Al located at the Σ7 (321)[$\bar{1}$11] symmetrical tilt grain boundary in body-centred cubic Mo, solute coverage of one atom per 0.93 nm² by DFT-PBEsol (remark: the same calculation in r2SCAN missed its lab check) -> minimum segregation energy over all sites, relative to a substitutional site in bulk Mo (negative if bound) -0.34 eV
Mn segregated to the coincidence interface between Mo(110) and body-centered cubic Ta(110), 0.63 nm² of interface per solute atom, supercell with 9:8 surface cells, rotation angle 19.5°, in-plane strains in Ta of 1.1% and 1.1% by DFT-PBEsol (remark: not checked against measurements; an idealized interface, with no sites tried inside the Ta; an atom of the conductor has entered the other material) -> minimum segregation energy over all sites, relative to a substitutional site in bulk Mo (negative if bound) -0.78 eV
Ta at the Mo(110)/TiN(111) coincidence interface with N-terminated TiN, A = 0.98 nm² per solute, coincidence lattice of 14:13 surface meshes, azimuthal rotation 0.8°, TiN strained by 0.2% and -2.7% by DFT-r2SCAN (remark: not checked against measurements; an idealized interface, with no sites tried inside the TiN) -> minimum segregation energy over all sites, relative to a substitutional site in bulk Mo (negative if bound) -0.64 eV
Cl at the coincidence interface of Mo(110) with N-terminated WC-type TaN(0001), substituting on the most open Mo site, one solute atom per 1.05 nm², matched at 15:14 surface cells, rotated by 0.4°, TaN strained by 1.4% and -0.7% by DFT-r2SCAN (remark: not checked against measurements; an idealized interface, with no sites tried inside the TaN) -> impurity segregation energy with respect to the substitutional position in bulk Mo (negative = attractive) -0.59 eV
Cl at the coincidence interface of Mo(110) with β-Si3N4(0001), substituting on the most open Mo site, one solute atom per 1.05 nm², matched at 15:2 surface cells, rotated by 19.5°, Si3N4 strained by 3.6% and 1.5% by DFT-r2SCAN (remark: not checked against measurements; an idealized interface, with no sites tried inside the Si3N4) -> impurity segregation energy with respect to the substitutional position in bulk Mo (negative = attractive) -3.52 eV
Cu at the Mo/SiO$_2$ coincidence phase boundary, (110) plane of Mo against the O-terminated (0001) plane of α-quartz SiO$_2$, on the most loosely packed Mo site, 1.19 nm²/solute, 17:6 matched surface cells, rotated 4.7°, SiO$_2$ strained by -0.9%/-4.3% by DFT-r2SCAN (remark: not checked against measurements; an idealized interface, with no sites tried inside the SiO2; the partner has distorted) -> impurity segregation energy with respect to the substitutional position in bulk Mo (negative = attractive) 0.07 eV